Task: estimate the HSE06 with spin-orbit coupling where it matters, at 300 K result for Mg4HgAl2Te8 (I-4m2) (carriers: electrons).
Answer: n-type DOS effective mass md* at the HSE06 level 0.16 m_e

Q: What does HSE06 with spin-orbit coupling where it matters, at 300 K give for Cd9O2S7 (P21)?
A: The n-type DOS effective mass md* at the HSE06 level is 0.17 m_e.

Task: estimate the HSE06 with spin-orbit coupling where it matters, at 300 K result for PbHg3CdZn4Sn3O16 (P1).
Answer: n-type DOS effective mass md* at the HSE06 level 0.20 m_e

Q: What does hybrid DFT (HSE06) give for pyrochlore Tl2Ge2O7?
A: The n-type DOS effective mass md* at the HSE06 level is 0.17 m_e, the Nv*K* (electrons, HSE06) is 1, the HSE06 electron effective mass along the lightest direction is 0.17 m_e, the HSE06 electron effective mass along the heaviest direction is 0.17 m_e, the assured electron Fermi-surface complexity factor Nv*K* at the HSE06 level is 1 and the assured electron DOS mass mde calculated with the HSE06 hybrid functional is 0.17 m_e.